DFT results

When polar Pca2₁ ZrO2 containing In on 6.25% of cation sites together with compensating O-site vacancies on 1.56% of O sites ((111) film under 0% biaxial strain, one quasirandom Zr30In2O63 supercell, lowest of the unconstrained polarization-reversal paths found, 32 f.u. reversed) is calculated with HSE06 on r²SCAN+rVV10 geometries (remark: not checked against measurements), the switching barrier is 28.8 meV per formula unit.
When polar orthorhombic (Pca21) HfO2 with Y on 6.25% of the cation sites and compensating vacancies on 1.56% of the O sites ((111) film at +1% biaxial strain, one quasi-random Hf30Y2O63 cell, uniform polarization reversal through the tetragonal structure) is calculated with HSE06 on r²SCAN+rVV10 geometries (remark: not checked against measurements; the tetragonal structure is distorted), the switching barrier is 58.7 meV per formula unit.
When polar Pca2₁ HfO2 containing Sc on 6.25% of cation sites together with compensating O-site vacancies on 1.56% of O sites ((001) film under +3% biaxial strain, one quasirandom Hf30Sc2O63 supercell, lowest of the unconstrained polarization-reversal paths found, 32 f.u. reversed) is calculated with PBEsol (remark: not checked against measurements; the path passes a structure below both polar states; its saddle is one of uniform reversal), the switching barrier is 10.4 meV per formula unit.
We ran HSE06 on r²SCAN+rVV10 geometries on polar Pca2₁ Hf0.5Zr0.5O2 containing Sc on 12.5% of cation sites together with compensating O-site vacancies on 3.12% of O sites ((111) film under -2% biaxial strain, one quasirandom Hf14Zr14Sc4O62 supercell, lowest of the unconstrained polarization-reversal paths found, 32 f.u. reversed) (remark: not checked against measurements; the polar phase is strongly distorted) and found that its switching barrier is 9.9 meV per formula unit.
We ran r²SCAN+rVV10 on ZrO2:(Mg,W) in the polar Pca2₁ phase, on 6.25% and 6.25% of cation sites respectively (stress-free, one Zr28Mg2W2O64 SQS, homogeneous ferroelectric reversal, oxygen shifting across the cation planes via the Pbcm phase) (remark: not checked against measurements) and found that its switching barrier is 116.2 meV per formula unit, its energy of the reversed state relative to the start, with the dopants left in place is 2.2 meV per formula unit and its spontaneous polarization (half the charge switched along c) is 68.5 μC/cm².
When ZrO2 in space group Pca2₁ (No. 29) ((101)-oriented film at -1% biaxial strain, lowest unconstrained polarization-switching path found for 32 formula units) is calculated with r2SCAN (remark: not checked against measurements; its saddle is one of uniform reversal), the switching barrier is 44.0 meV per formula unit.
When polar orthorhombic (Pca21) HfO2 with La on 6.25% of the cation sites and compensating vacancies on 1.56% of the O sites ((001) film at +2% biaxial strain, one quasi-random Hf30La2O63 cell, uniform polarization reversal with oxygen crossing the cation planes, through Pbcm) is calculated with HSE06 on r²SCAN+rVV10 geometries (remark: not checked against measurements), the switching barrier is 193.2 meV per formula unit.
When polar Pca2₁ Hf0.5Zr0.5O2 containing Tb on 6.25% of cation sites together with compensating O-site vacancies on 1.56% of O sites (σ = 0, Hf15Zr15Tb2O63 SQS (one configuration), homogeneous P reversal through P4_2/nmc) is calculated with LDA (remark: not checked against measurements), the switching barrier is 40.4 meV per formula unit, the energy of the reversed state relative to the start, with the dopants left in place is 17.5 meV per formula unit and the spontaneous polarization (half the charge switched along c) is 51.1 μC/cm².
We ran r2SCAN on polar Pca2₁ HfO2 containing Y on 12.5% of cation sites together with compensating O-site vacancies on 3.12% of O sites (film orientation (111), biaxial strain 0%, one Hf28Y4O62 SQS, switching path: uniform, polar ↔ spacer layer swap) (remark: not checked against measurements) and found that its switching barrier is 49.1 meV per formula unit, its energy of the reversed state relative to the start, with the dopants left in place is 40.3 meV per formula unit and its spontaneous polarization (half the charge switched along c) is 41.4 μC/cm².
We ran PBEsol on wurtzite ZnO with 8.33% Mn on the cation sublattice (stress-free, single Zn44Mn4O48 special quasirandom structure, lowest-barrier path found without constraints for polarization reversal in 48 formula units) (remark: not checked against measurements; a structure has almost no gap, so the k-mesh may be too coarse) and found that its switching barrier is 57.7 meV per formula unit.
When wurtzite ZnO with 25% Li and 25% Ga on the cation sublattice (zero external stress, single Zn24Li12Ga12O48 SQS cell, concerted ferroelectric switching via layered hexagonal geometry) is calculated with HSE06 on r²SCAN+rVV10 geometries (remark: not checked against measurements), the switching barrier is 88.4 meV per formula unit.
When polar orthorhombic (Pca21) ZrO2 with Mg on 3.12% of the cation sites, compensating vacancies on 1.56% of the O sites and uncompensated vacancies on 1.56% of the O sites (stress-free, one quasi-random Zr31MgO62 cell, uniform polarization reversal with the polar and spacer layers swapping roles) is calculated with r²SCAN+rVV10 (remark: not checked against measurements), the switching barrier is 39.9 meV per formula unit, the energy of the reversed state relative to the start, with the dopants left in place is 24.5 meV per formula unit and the spontaneous polarization (half the charge switched along c) is 50.6 μC/cm².